DFT results

Formula & Space group & Method & Result & observed \\
\hline
ZrIrSn & F-43m & r2SCAN meta-GGA & mass density 10.37 g/cc; cohesive energy per atom 6.18 eV atom⁻¹; density of states at the Fermi energy 1.59 per eV per atom & - \\
KHf4S8 & F-43m & DFT (PBE) & mass density 5.14 g/cc; energy above the convex hull of competing phases 102 meV atom⁻¹; cohesive energy per atom 5.38 eV atom⁻¹; density of states at the Fermi energy 0.32 per eV per atom & - \\
CsCl-type CdEu & - & r2SCAN meta-GGA & mass density 7.36 g/cc; energy above the convex hull of competing phases -75 meV atom⁻¹; cohesive energy per atom 2.02 eV atom⁻¹; density of states at the Fermi energy 0.72 per eV per atom & - \\
EuPbTe2 & P4/mmm, no. 123 & r²SCAN+rVV10 & mass density 7.37 g/cc; energy above the convex hull of competing phases 5 meV atom⁻¹; cohesive energy per atom 3.85 eV atom⁻¹ & - \\
AlTa2Li2N2 & P6_3/mmc, no. 194 & r2SCAN meta-GGA & mass density 8.93 g/cc; energy above the convex hull of competing phases 97 meV atom⁻¹; cohesive energy per atom 5.42 eV atom⁻¹; density of states at the Fermi energy 0.20 per eV per atom & - \\
SnPdLi2 & F-43m, no. 216 & DFT (PBE) & mass density 6.11 g/cc; energy above the convex hull of competing phases -62 meV atom⁻¹; cohesive energy per atom 3.11 eV atom⁻¹; density of states at the Fermi energy 0.35 per eV per atom & - \\
LuSbTe & P4/nmm, no. 129 & r²SCAN+rVV10 & mass density 8.66 g/cc; cohesive energy per atom 4.01 eV atom⁻¹; density of states at the Fermi energy 0.467 per eV per atom & - \\
Sr(OH)2·H2O & Imm2 & r²SCAN+rVV10 & mass density 3.22 g/cc; energy above the convex hull of competing phases 47 meV atom⁻¹; cohesive energy per atom 4.11 eV atom⁻¹ & - \\
rutile-type vanadium(II) fluoride & - & DFT (PBE) & mass density 3.87 g/cc; energy above the convex hull of competing phases 102 meV atom⁻¹; cohesive energy per atom 5.02 eV atom⁻¹ & density = 3.96 g/cm³ (293 K) \\
V5O12 & Imm2, no. 44 & r2SCAN meta-GGA & mass density 3.77 g/cc; energy above the convex hull of competing phases 165 meV atom⁻¹; cohesive energy per atom 5.72 eV atom⁻¹ & - \\
Bi2AgNa5 & I-42d, no. 122 & r²SCAN+rVV10 & mass density 5.26 g/cc; energy above the convex hull of competing phases 40 meV atom⁻¹; cohesive energy per atom 2.12 eV atom⁻¹; density of states at the Fermi energy 0.00 per eV per atom & - \\
OsLa2Ca7 & P-6m2, no. 187 & r2SCAN meta-GGA & mass density 3.04 g/cc; cohesive energy per atom 3.02 eV atom⁻¹ & - \\